Crystal, Space group, System, Method, Remark, Result
trigonal Na2IrF6 (disodium hexafluoroiridate), "P-31m, No. 162", "neutral Ir self-interstitial (Ir(i)), cell size N_atoms = 27", LDA, -, total spin moment per cell 0.000 Bohr magnetons; largest single-site spin moment (m_max) 0.000 Bohr magnetons
trigonal Al3 Ga5 Se5 Te3, "P3m1, No. 156", "Fe atom occupying a Ga lattice site (FeGa) (site 4 of 5), 1 out of 15", rVV10, "doubtful: the moment doesn't fit the electron count, so bands are partly filled on this k-mesh", total spin moment per cell 4.123 Bohr magnetons; largest single-site spin moment (m_max) 3.239 Bohr magnetons
MgCN2, P63/mmc, "B substituting for C, 25% B", WC, doubtful, total spin moment per cell 0.307 Bohr magnetons; largest single-site spin moment (m_max) 0.075 Bohr magnetons
pyrite-type PbO2, Pa-3, "Cr substituting for Pb, 1 in 8", r²SCAN, "doubtful: the run may have ended in a false, metastable or unconverged electronic or spin state", total spin moment per cell 1.969 Bohr magnetons; largest single-site spin moment (m_max) 1.893 Bohr magnetons
hexagonal Al1 La3 Mg1 S7, "P63, No. 173", "Sb atom occupying a S lattice site (SbS) (site 3 of 3), 1 out of 14", mBEEF, -, total spin moment per cell 0.999 Bohr magnetons; largest single-site spin moment (m_max) 0.263 Bohr magnetons
trigonal Fe3B7O13Cl boracite, -, "neutral B vacancy (VB) (site 2 of 3), cell size N_atoms = 48", PBEsol+SOC, -, total spin moment per cell 26.98 Bohr magnetons; largest single-site spin moment (m_max) 3.792 Bohr magnetons; max. abs. orbital moment on a single atom 0.122 Bohr magnetons
monoclinic ordered PbS0.625Se0.375, "Cm, No. 8", "Sb atom occupying a Se lattice site (SbSe) (site 3 of 3), dopant: Sb, 16.7%", PBE0, doubtful, total spin moment per cell 0.000 Bohr magnetons; largest single-site spin moment (m_max) 0.000 Bohr magnetons
h-BN, P63/mmc, "Fe substituting for B, 1 in 24", r2SCAN+rVV10, -, total spin moment per cell 5 Bohr magnetons; largest single-site spin moment (m_max) 3.521 Bohr magnetons